formula & system & theory & remark & result \\
\hline
Ag on free-standing 1L h-BN with a V_B under +4% biaxial strain (tensile) & at its final position after adsorption & r²SCAN+rVV10 & - & net atomic charge of Ag from Bader analysis 0.80 e; atomic moment of silver by Hirshfeld analysis 0.51 μB; total magnetic moment 2 μB; r$_{min}$(Ag–N) 2.07 Å \\
disordered RuO$_{2}$ layer on Ru(0001), with 3.8 OH per nm² (a model of ruthenium's native oxide) & reaction O-H* + Ru(EtCp)2 → O-Ru(EtCp)* + EtCpH (Ru(EtCp)2 = bis(ethylcyclopentadienyl)ruthenium) at a full inhibitor layer of (dimethylamino)trimethylsilane (bound by SiMe3(NMe2) + H* → SiC3H9* + C2H7N; 2.5 per nm²), simulation cell cross-section 1.57 nm² & r²SCAN+rVV10 & not checked against measurements; a lower path may exist; a surface atom is drawn up, over an unknown barrier; an unconfirmed saddle; one patch of a glass that a learned potential made & apparent barrier (transition state vs. separated reactants) 2.72 eV; activation energy E$_{a}$ referenced to the adsorbed state 3.43 eV; change in transition-state energy due to the inhibitor (inhibited − uninhibited, most favorable site on each) 2.44 eV \\